At the B3LYP level, Sn2Sb2Te3Se2 in Cm shows a mean atomic volume of 35.9 A^3/atom.
According to r2SCAN+D3(BJ), MgBiSbF12 in P1, No. 1 (under biaxial strain of +3% in the (001) plane) (remark: without LO-TO splitting) has a maximum zone-center phonon frequency (no LO-TO splitting) of 690 1/cm.
At the TM level, Ti4N in Pm-3m (on the lattice of Zr4N) shows a net spin moment of 0.10 μB/atom.
At the WC level, Zr2Au in C2/m, No. 12 shows a computed VBM–CBM gap of 0.00 eV.
According to MACE-MPA-0+D3(BJ) (machine-learned potential), Ag3Co3Se5S in Cm, No. 8 has a Γ-point frequency of the computational cell's topmost phonon branch of 296.0 1/cm.
At the DFT-HSE06 level, In4AlGaP4Sb2 in P1, No. 1 shows a first-shell In bond distance (max.) of 2.808 Å.
According to DFT-r2SCAN, vacancy-ordered double perovskite rubidium hexachlorostannate has a static ε_r of 6.4.
According to DFT-r2SCAN, Mg2BeCd3Te6 in P3m1, No. 156 has an electron band mass of 0.15 mₑ.